## double perovskite La₂FeCoO₆ in No. 148, substitutional Pb impurity at the Co site, substitution level 1/4
HSE results
computed maximum bandgap in the neighbourhood of the Fermi energy: 1.823 eV
computed energy gap between occupied and unoccupied states: 0.000 eV
total spin magnetic moment of the cell: 19 Bohr magnetons
maximum local spin moment: 4.106 Bohr magnetons

## Ba₃Fe₂O₅Br₂ in No. 199
GGA-PBEsol results
remark: not the ground state
computed maximum bandgap in the neighbourhood of the Fermi energy: 0.362 eV
computed energy gap between occupied and unoccupied states: 0.362 eV

## GeAs2Te4 in R-3m
GW (G0W0@r2SCAN) results
computed maximum bandgap in the neighbourhood of the Fermi energy: 0.475 eV
computed energy gap between occupied and unoccupied states: 0.475 eV

## In₃GaAl₂N₆ in No. 146
r2SCAN0 results
computed maximum bandgap in the neighbourhood of the Fermi energy: 2.857 eV
computed energy gap between occupied and unoccupied states: 2.857 eV

## Ca₂PtO₄ in No. 55, neutral O vacancy (next to 4 Ca and 1 Pt), 28 atoms per supercell
r2SCAN0 results
computed maximum bandgap in the neighbourhood of the Fermi energy: 3.264 eV
computed energy gap between occupied and unoccupied states: 3.264 eV

## Na₂CoSnO₄ in No. 10, substitutional Sb impurity at the Sn site, substitution level 1/4
HSE03 results
remark: doubtful: the moment doesn't fit the electron count, so bands are partly filled on this k-mesh
computed maximum bandgap in the neighbourhood of the Fermi energy: 2.402 eV
computed energy gap between occupied and unoccupied states: 0.000 eV
total spin magnetic moment of the cell: 12 Bohr magnetons
maximum local spin moment: 2.678 Bohr magnetons

## Ag3AsS4 in Pmn21, Ga substituting for As, 1 in 4
GGA-PBEsol results
computed maximum bandgap in the neighbourhood of the Fermi energy: 1.101 eV
computed energy gap between occupied and unoccupied states: 0.000 eV

## sulfuric anhydride in No. 14, substitutional Cu impurity at the S site, substitution level 1/8
HISS results
computed maximum bandgap in the neighbourhood of the Fermi energy: 4.458 eV
computed energy gap between occupied and unoccupied states: 2.096 eV
total spin magnetic moment of the cell: 3 Bohr magnetons
maximum local spin moment: 1.444 Bohr magnetons